DFT results

## amorphous InGaZnO4 (cooled at 3 K/ps), O atom (bonded to 2 Ga and 2 Zn at 1.86 to 2.10 Å), defect-free, quenched sample 5
HSE06 on r2SCAN geometries results
remark: such values missed their lab check; a learned potential made the glass
¹⁷O NMR quadrupolar coupling parameter C_Q: 3.58 MHz

## amorphous In-Ga-Zn oxide (In:Ga:Zn = 4:1:1), O atom (bonded to 4 In and 1 Zn at 2.02 to 2.46 Å), defect-free, quenched sample 3
r2SCAN with semicore states results
remark: such values missed their lab check; a learned potential made the glass; the sign means little, as η is near 1
¹⁷O NMR quadrupolar coupling parameter C_Q: 0.87 MHz

## a-In–Ga–Zn–O with cation ratio In:Ga:Zn = 1:1:4, O atom (bonded to 1 Ga and 2 Zn; 2.86 Å from the defect) at interstitial H (charge -1; as H on metal; nearest metals Zn at 1.6 Å, Zn at 1.9 Å, Zn at 2.6 Å, Zn at 2.8 Å and Zn at 2.9 Å)
DFT-r2SCAN results
remark: such values missed their lab check; a learned potential made the glass; usually not the lowest form at this charge; includes a lasting rearrangement of the glass
¹⁷O NMR quadrupolar coupling parameter C_Q: -4.54 MHz
asymmetry parameter η of the electric field gradient tensor: 0.82

## a-In–Ga–Zn–O with cation ratio In:Ga:Zn = 3:1:2, O atom (bonded to 1 In, 1 Ga and 1 Zn at 1.80 to 2.07 Å), defect-free, quenched sample 3
HSE06 on r2SCAN geometries results
remark: such values missed their lab check; a learned potential made the glass
¹⁷O NMR quadrupolar coupling parameter C_Q: 5.18 MHz

## a-In–Ga–Zn–O with cation ratio In:Ga:Zn = 2:1:1, O atom (bonded to 2 In and 1 Ga at 1.87 to 2.10 Å), defect-free, quenched sample 3
DFT-r2SCAN results
remark: such values missed their lab check; a learned potential made the glass
¹⁷O NMR quadrupolar coupling parameter C_Q: 4.13 MHz
asymmetry parameter η of the electric field gradient tensor: 0.03

## a-In–Ga–Zn–O with cation ratio In:Ga:Zn = 1:3:6, O atom (bonded to 4 Zn; 3.04 Å from the defect) at an O vacancy holding two H (charge +2; as one H on metal and a hydroxyl; the missing O was bonded to 1 In, 1 Ga and 2 Zn; nearest metals Ga at 1.9 Å, Zn at 2.0 Å, Zn at 2.2 Å, In at 3.1 Å and Ga at 3.5 Å)
LAK on r2SCAN geometries results
remark: such values missed their lab check; a learned potential made the glass
¹⁷O NMR quadrupolar coupling parameter C_Q: 1.67 MHz

## amorphous In-Ga-Zn oxide (In:Ga:Zn = 5:1:6), O atom (bonded to 1 In and 3 Zn at 1.98 to 2.09 Å), defect-free, quenched sample 3
HSE06 on r2SCAN geometries results
remark: such values missed their lab check; a learned potential made the glass; the sign means little, as η is near 1
¹⁷O NMR quadrupolar coupling parameter C_Q: -2.46 MHz

## a-In–Ga–Zn–O with cation ratio In:Ga:Zn = 1:3:2, O atom (bonded to 2 Ga and 1 Zn; 2.79 Å from the defect) at an O vacancy holding two H (charge +2; as one H on metal and a hydroxyl; the missing O was bonded to 2 Ga and 1 Zn; nearest metals Ga at 1.9 Å, Ga at 2.0 Å, Zn at 2.9 Å, Ga at 3.3 Å and Ga at 3.3 Å)
LAK on r2SCAN geometries results
remark: such values missed their lab check; a learned potential made the glass
¹⁷O NMR quadrupolar coupling parameter C_Q: 4.66 MHz